According to LAK on r2SCAN geometries, an In atom (bonded to 5 O; 3.94 Å from the defect) at interstitial H (charge -1; as a hydroxyl; nearest metals In at 2.5 Å, Zn at 2.7 Å, Zn at 2.7 Å, In at 3.6 Å and Ga at 3.6 Å) in a-InGaZnO4 at a low density of 4.75 g/cm³ (remark: such values missed their lab check, which had only other elements; a learned potential made the glass; metals trap two of the electrons, and in HSE06 such forms are almost never as stable as charge +1) has a quadrupole coupling C_Q of ¹¹⁵In of 94 MHz.
According to HSE06 on r2SCAN geometries, an In atom (bonded to 5 O; to 6 O without the defect; 2.18 Å from the defect) at an O vacancy (charge 0; the missing O was bonded to 3 In and 1 Ga; nearest metals Ga at 1.5 Å, In at 2.2 Å, In at 2.2 Å, In at 2.8 Å and In at 3.6 Å) in amorphous In-Ga-Zn oxide (In:Ga:Zn = 10:1:1) (remark: such values missed their lab check, which had only other elements; a learned potential made the glass; the structure isn't a minimum in HSE06; includes a lasting rearrangement of the glass) has a quadrupole coupling C_Q of ¹¹⁵In of -216 MHz.
At the LAK on r2SCAN geometries level, an In atom (bonded to 5 O; 3.98 Å from the defect) at an O vacancy (charge 0; the missing O was bonded to 1 In and 3 Zn; nearest metals In at 1.9 Å, Zn at 2.0 Å, Zn at 2.3 Å, Zn at 2.4 Å and In at 2.9 Å) in amorphous indium zinc oxide with an atomic In:Zn ratio of 1:1 (remark: such values missed their lab check, which had only other elements; a learned potential made the glass; it may ionize in a larger cell; the sign means little, as η is near 1) shows a quadrupole coupling C_Q of ¹¹⁵In of -132 MHz.
At the HSE06 on r2SCAN geometries level, an In atom (neighbours O at 2.02, 2.05, 2.06, 2.22 and 2.30 Å; nearest metal Zn at 2.84 Å; 3.43 Å from the defect) at an O vacancy (charge +2; the missing O was bonded to 2 In and 2 Zn; nearest metals In at 2.2 Å, Zn at 2.5 Å, Zn at 2.5 Å, Zn at 2.9 Å and Zn at 3.2 Å) in a-InGaZnO (In:Ga:Zn = 5:1:6) (remark: such values missed their lab check, which had only other elements; a learned potential made the glass; includes a lasting rearrangement of the glass) shows a quadrupole coupling C_Q of ¹¹⁵In of 265 MHz and a field-gradient asymmetry η of 0.41.
According to DFT (r2SCAN), an In atom (bonded to 6 O; 2.83 Å from the defect) at an O vacancy holding two H (charge +2; as one H on metal and a hydroxyl; the missing O was bonded to 1 In and 2 Ga; nearest metals Ga at 1.8 Å, Ga at 2.0 Å, In at 2.6 Å, In at 3.3 Å and In at 3.3 Å) in amorphous indium gallium oxide with an atomic In:Ga ratio of 2:1 (remark: such values missed their lab check, which had only other elements; a learned potential made the glass; includes a lasting rearrangement of the glass) has a quadrupole coupling C_Q of ¹¹⁵In of -188 MHz and a field-gradient asymmetry η of 0.59.
According to HSE06 on r2SCAN geometries, an In atom (bonded to 5 O; 3.84 Å from the defect) at an O vacancy holding one H (charge -1; as H on metal; the missing O was bonded to 3 In; nearest metals In at 1.8 Å, In at 2.0 Å, In at 3.0 Å, In at 3.5 Å and Zn at 3.5 Å) in amorphous indium zinc oxide with an atomic In:Zn ratio of 2:1 (remark: such values missed their lab check, which had only other elements; a learned potential made the glass; it may ionize in a larger cell; metals trap two of the electrons, and in HSE06 such forms are almost never as stable as charge +1; includes a lasting rearrangement of the glass) has a quadrupole coupling C_Q of ¹¹⁵In of 85 MHz.
At the LAK on r2SCAN geometries level, an In atom (bonded to 6 O; 3.98 Å from the defect) at interstitial H (charge +1; as a hydroxyl; nearest metals Ga at 2.5 Å, In at 2.6 Å, Ga at 2.7 Å, Ga at 2.8 Å and In at 3.2 Å) in amorphous indium gallium oxide with an atomic In:Ga ratio of 1:2 (remark: such values missed their lab check, which had only other elements; a learned potential made the glass) shows a quadrupole coupling C_Q of ¹¹⁵In of 350 MHz.
At the DFT (r2SCAN) level, an In atom (bonded to 5 O; 3.66 Å from the defect) at an O vacancy with one H 3.5 Å away (charge -1; as H on metal; the missing O was bonded to 1 Ga and 3 Zn; the metals nearest to the vacant site are Zn at 1.5 Å, Ga at 1.7 Å, Zn at 2.0 Å, In at 3.3 Å and Ga at 3.5 Å) in a-InGaZnO (In:Ga:Zn = 3:2:1) (remark: such values missed their lab check, which had only other elements; a learned potential made the glass; metals trap two of the electrons, and in HSE06 such forms are almost never as stable as charge +1) shows a quadrupole coupling C_Q of ¹¹⁵In of 56 MHz and a field-gradient asymmetry η of 0.66.
At the HSE06 on r2SCAN geometries level, an In atom (bonded to 6 O; 2.92 Å from the defect) at an O vacancy with one H 2.6 Å away (charge -1; as H on metal; the missing O was bonded to 1 In and 2 Ga; the metals nearest to the vacant site are Ga at 1.4 Å, In at 1.9 Å, Ga at 2.1 Å, Zn at 3.1 Å and Ga at 3.4 Å) in a-InGaZnO (In:Ga:Zn = 1:4:1) (remark: such values missed their lab check, which had only other elements; a learned potential made the glass; metals trap two of the electrons, and in HSE06 such forms are almost never as stable as charge +1) shows a quadrupole coupling C_Q of ¹¹⁵In of 245 MHz.
At the LAK on r2SCAN geometries level, an In atom (bonded to 5 O; 3.79 Å from the defect) at an O vacancy holding one H (charge +1; as H on metal; the missing O was bonded to 3 In; nearest metals In at 2.0 Å, In at 2.3 Å, In at 2.3 Å, Zn at 3.0 Å and In at 3.4 Å) in amorphous indium zinc oxide with an atomic In:Zn ratio of 5:1 (remark: such values missed their lab check, which had only other elements; a learned potential made the glass) shows a quadrupole coupling C_Q of ¹¹⁵In of 132 MHz.
At the LAK on r2SCAN geometries level, an In atom (bonded to 6 O; 3.70 Å from the defect) at an O vacancy holding one H (charge +1; as H on metal; the missing O was bonded to 1 In and 2 Ga; nearest metals Ga at 1.9 Å, Ga at 2.1 Å, In at 2.2 Å, Ga at 3.6 Å and Ga at 3.6 Å) in amorphous indium gallium oxide with an atomic In:Ga ratio of 1:5 (remark: such values missed their lab check, which had only other elements; a learned potential made the glass) shows a quadrupole coupling C_Q of ¹¹⁵In of 234 MHz.
At the LAK on r2SCAN geometries level, an In atom (with a share of the trapped electrons; neighbours O at 2.18, 2.22, 2.24 and 2.45 Å; nearest metal Ga at 2.68 Å; 1.72 Å from the defect) at an O vacancy holding one H (charge -1; as H on metal; the missing O was bonded to 1 In and 2 Ga; nearest metals Ga at 1.6 Å, In at 1.7 Å, Ga at 2.1 Å, In at 3.5 Å and In at 3.6 Å) in a-InGaZnO (In:Ga:Zn = 4:1:1) (remark: such values missed their lab check, which had only other elements; a learned potential made the glass; it may ionize in a larger cell; metals trap two of the electrons, and in HSE06 such forms are almost never as stable as charge +1) shows a quadrupole coupling C_Q of ¹¹⁵In of -276 MHz and a field-gradient asymmetry η of 0.30.
According to LAK on r2SCAN geometries, an In atom (bonded to 5 O; to 4 O without the defect; 3.32 Å from the defect) at interstitial H (charge -1; as a hydroxyl; nearest metals Ga at 2.3 Å, In at 2.6 Å, In at 2.8 Å, Ga at 3.0 Å and In at 3.3 Å) in amorphous indium gallium oxide with an atomic In:Ga ratio of 3:1 (remark: such values missed their lab check, which had only other elements; a learned potential made the glass; the structure isn't a minimum in HSE06; it may ionize in a larger cell; metals trap two of the electrons, and in HSE06 such forms are almost never as stable as charge +1; includes a lasting rearrangement of the glass) has a quadrupole coupling C_Q of ¹¹⁵In of -130 MHz.
At the LAK on r2SCAN geometries level, an In atom (with a share of the trapped electrons; neighbours O at 2.13, 2.19 and 2.28 Å; nearest metal Ga at 3.42 Å; 2.4 Å from the defect) at interstitial H (charge -1; as a hydroxyl; nearest metals In at 2.4 Å, Ga at 2.4 Å, Ga at 2.5 Å, Ga at 2.8 Å and Ga at 3.1 Å) in amorphous indium gallium oxide with an atomic In:Ga ratio of 1:1 (remark: such values missed their lab check, which had only other elements; a learned potential made the glass; it may ionize in a larger cell; metals trap two of the electrons, and in HSE06 such forms are almost never as stable as charge +1) shows a quadrupole coupling C_Q of ¹¹⁵In of -308 MHz and a field-gradient asymmetry η of 0.21.
According to DFT (r2SCAN), an In atom (bonded to 6 O at 2.08 to 2.58 Å) in amorphous In-Ga-Zn oxide (In:Ga:Zn = 2:1:1) (defect-free, quenched sample 8) (remark: such values missed their lab check, which had only other elements; a learned potential made the glass) has a quadrupole coupling C_Q of ¹¹⁵In of 233 MHz and a field-gradient asymmetry η of 0.35.
According to HSE06 on r2SCAN geometries, an In atom (bonded to 5 O at 2.05 to 2.20 Å) in amorphous In-Ga-Zn oxide (In:Ga:Zn = 2:1:3) (defect-free, quenched sample 5) (remark: such values missed their lab check, which had only other elements; a learned potential made the glass) has a quadrupole coupling C_Q of ¹¹⁵In of 168 MHz.